HSE06-D3(BJ) on r2SCAN+rVV10 geometries predicts that a bilayer of GaSe-type GaInS2 (S-Ga-In-S from the bottom) on SnS2 in AbC BccB stacking (sites lettered from the bottom, anions in capitals, strained to a common lattice) (remark: not checked against measurements) has a potential step ΔV (upper minus lower vacuum) of -433.8 mV.

HSE gives the Si-for-C substitution in the near-interface region of the Al2O3/4H-SiC(0001) stack (0.5 Å into the 4H-SiC from interface 2, the C face, (000-1), of 4H-SiC against Al2O3, at a site bonded to 1 O + 3 Si) (remark: one site in one model; involves a charge that breaks a bond of the interface's own) a net spin magnetic moment in charge state -2 of 0.00 μ_B, a minimum bond length at the Si atom (Si–O bond), charge state -2 of 1.650 Å and an IAO atomic charge of Si for the defect in charge state -2 of 0.37 e.

unimolecular rate theory on ωB97M(2)//PBE0-D3(BJ) predicts that gaseous CH3CH2N(CH3)CH3 (10 Pa in 100 Pa of N2) (remark: the same calculation in ωB97M-V missed its lab check on main-group rates) has a log₁₀ k_uni,tot (s⁻¹), upper bound for one-step decomposition at T = 100 °C of -24.9, a log₁₀ k_uni,tot (s⁻¹), upper bound for one-step decomposition at T = 200 °C of -16.1, a log₁₀ k_uni,tot (s⁻¹), upper bound for one-step decomposition at T = 300 °C of -9.8, a log₁₀ k_uni,tot (s⁻¹), upper bound for one-step decomposition at T = 400 °C of -5.4 and a temperature for an upper-limit total one-step unimolecular decomposition rate of 0.01 s⁻¹ of 505 °C.

r2SCAN with HSE06 band edges predicts that a substitutional Ce impurity at the W site in WO3 (P21/c) (remark: a further charge may be stable; not checked against measurements) has a max. stable charge state q of 2 e and a minimum stable charge q_min of -2 e.